First-principles data

PBEsol+SOC gives tetragonal Co2Sc3Mg in #123 a net spin moment of 0.14 Bohr magnetons per atom.
r2SCAN meta-GGA predicts that Rh2Ni3 in Immm (remark: doubtful: two programs disagree under PBEsol) has a net spin moment of 0.91 Bohr magnetons per atom.
DFT-LDA gives cubic Co2Si in #225 a net spin moment of 0.09 Bohr magnetons per atom.
LDA (VWN) gives tetragonal CuMn in #123 a net spin moment of 0.00 Bohr magnetons per atom.
DFT (PBEsol) gives rhombohedral PtCuF6 in #148 (-1% uniaxial strain along [0001]) a net spin moment of 0.12 Bohr magnetons per atom.
r2SCAN meta-GGA predicts that tetragonal VAgBaLiSe4 in #82 has a net spin moment of 0.12 Bohr magnetons per atom.
BEEF-vdW predicts that monoclinic MnBi2CuO6 in #12 (remark: not the ground state) has a net spin moment of 0.40 Bohr magnetons per atom.
LDA+SOC predicts that gamma′-AlNi3 in #221 (+2% uniaxial strain along [001]) has a net spin moment of 0.14 Bohr magnetons per atom. As measured, unstrained AlNi3 (L12, Pm-3m) has a saturation moment per atom of 0.0575 μB.
DFT (PBEsol) gives orthorhombic MnC4 in #58 (on the lattice of MnB4) a net spin moment of 0.16 Bohr magnetons per atom.
DFT-LDA gives tetragonal Ga2FeTe4 in #111 (remark: not the ground state) a net spin moment of 0.56 Bohr magnetons per atom.
rev-vdW-DF2 gives FeIr2Rh in I-4m2 (at 4 GPa) a net spin moment of 0.67 Bohr magnetons per atom.
SCAN+rVV10 predicts that SrRuNiO6 in P312 has a net spin moment of 0.22 Bohr magnetons per atom.
PBEsol+U+SOC predicts that VGaF6 in R-3 (+1.5% biaxial strain in the (0001) plane) has a net spin moment of 0.25 Bohr magnetons per atom.
HSE06 hybrid DFT predicts that Na3VH6 in R-3 (on the lattice of Na3CrH6) has a net spin moment of 0.20 Bohr magnetons per atom.
BLYP gives tetragonal GaMn2LiO4 in #121 (remark: not the ground state) a net spin moment of 1.25 Bohr magnetons per atom.
r2SCAN meta-GGA predicts that NiAlO3 in R-3 has a net spin moment of 0.20 Bohr magnetons per atom.